compound & theory & remark & bond cleavage energy at 0 K [eV] \\
\hline
gas-phase Ni(CO)(PH$_3$) fragmentation yielding Ni(CO) and PH$_3$ & PBE0-D3(BJ)//ωB97X-D3(BJ) & not checked against measurements & 1.56 \\